2H-SnS2 by PBEsol on HSE06 bands with spin–orbit coupling → hole mobility within the (001) plane at room temperature 5.742 cm² V⁻¹ s⁻¹, hole drift mobility μp (∥ c, T = 300 K) 35.84 cm² V⁻¹ s⁻¹, μh (strain-plane average, 300 K) 5.742 cm² V⁻¹ s⁻¹, hole mobility perpendicular to the strained plane at room temperature 35.84 cm² V⁻¹ s⁻¹
hexagonal InN by PBEsol on HSE06 bands with spin–orbit coupling → hole mobility within the (001) plane at room temperature 56.63 cm² V⁻¹ s⁻¹, hole drift mobility μp (∥ c, T = 300 K) 41.96 cm² V⁻¹ s⁻¹, μh along the stress axis at room temperature 56.63 cm² V⁻¹ s⁻¹, average hole mobility perpendicular to the stress at room temperature 49.30 cm² V⁻¹ s⁻¹; vs experiment: hole mobility = 30 cm²/(V s) (wurtzite, 300 K)
CuAu-ordered GaAlAs2 by PBEsol on HSE06 bands with spin–orbit coupling → hole mobility within the (001) plane at room temperature 222.1 cm² V⁻¹ s⁻¹, hole drift mobility μp (∥ c, T = 300 K) 227.6 cm² V⁻¹ s⁻¹, μh along the stress axis at room temperature 227.6 cm² V⁻¹ s⁻¹, average hole mobility perpendicular to the stress at room temperature 222.1 cm² V⁻¹ s⁻¹
Li2ZrN2 (space group P-3m1) by PBEsol on HSE06 bands with spin–orbit coupling → hole mobility within the (001) plane at room temperature 104.4 cm² V⁻¹ s⁻¹, hole drift mobility μp (∥ c, T = 300 K) 26.22 cm² V⁻¹ s⁻¹, μh (strain-plane average, 300 K) 104.4 cm² V⁻¹ s⁻¹, hole mobility perpendicular to the strained plane at room temperature 26.22 cm² V⁻¹ s⁻¹
w-AlN by PBEsol on HSE06 bands with spin–orbit coupling → hole mobility within the (001) plane at room temperature 26.57 cm² V⁻¹ s⁻¹, hole drift mobility μp (∥ c, T = 300 K) 153.3 cm² V⁻¹ s⁻¹, μh (strain-plane average, 300 K) 26.57 cm² V⁻¹ s⁻¹, hole mobility perpendicular to the strained plane at room temperature 153.3 cm² V⁻¹ s⁻¹; vs experiment: hole mobility = 14 cm²/(V s) (wurtzite, highest value), hole mobility = 14 cm²/(V s) (wurtzite, 300 K, intrinsic), hole mobility = 14 cm²/(V s) (298 K)
NaInSe2 (space group R-3m) by PBEsol on HSE06 bands with spin–orbit coupling → hole mobility within the (001) plane at room temperature 15.26 cm² V⁻¹ s⁻¹, hole drift mobility μp (∥ c, T = 300 K) 2.344 cm² V⁻¹ s⁻¹, μh (strain-plane average, 300 K) 15.26 cm² V⁻¹ s⁻¹, hole mobility perpendicular to the strained plane at room temperature 2.344 cm² V⁻¹ s⁻¹